DFT results

Formula	Space group	Case	Method	ω at 50% κ<sub>ph</sub> accumulation [cm^-1]	ω at 90% κ<sub>ph</sub> accumulation [cm^-1]
orthorhombic MgFeGeO<sub>4</sub>	Imma	at 300 K	r2SCAN+U	88	208
RbTmO2	R-3m	at 600 K	DFT (r2SCAN)	84	164
ZrNiGe half-Heusler	-	at 300 K	DFT (r2SCAN)	113	198
hexagonal MgCrN<sub>2</sub>	P6<sub>3</sub>/mmc	at 300 K	DFT (r2SCAN)	188	345